First-principles data

RuAl(110)/FE-Hf0.5Zr0.5O2(001) (Pca2_1)/RuAl(110) junction at zero bias (short circuit), 8 cation planes thick, ordered alloy, CsCl-type RuAl strained to fit the film, abrupt single-domain model, polarization counted from cubic fluorite, with 1/2 O added for each outermost cation at its top interface, polarized toward the top interface, at the interface that the polarization points toward / r2SCAN+rVV10 (remark: not checked against measurements; the film reconstructed here) / areal density of contacts between zirconium in the film and ruthenium in the electrode 7.6 per nm² / min. contact length (film Zr to electrode Ru) 2.74 Å / mean interfacial bond length between film Zr and electrode Ru 3.11 Å / areal density of contacts between hafnium in the film and ruthenium in the electrode 6.3 per nm² / min. contact length (film Hf to electrode Ru) 2.90 Å / mean interfacial bond length between film Hf and electrode Ru 3.21 Å